Calculated properties

| Compound | System | Functional | Remark | Energy relative to the bulk β (C2/m) phase and free H2O at 0 K [meV per cation] |
|---|---|---|---|---|
| free-standing β-Ga2O3 (-201) slab (C2/m phase) with 6 cation layers | indexed on a 12.2 × 3.0 × 5.8 Å cell, 2×1 cell, with 2 H2O taken up on each face per 45 Å² cell | r²SCAN on r²SCAN+rVV10 geometries | not checked against measurements | -2.7 |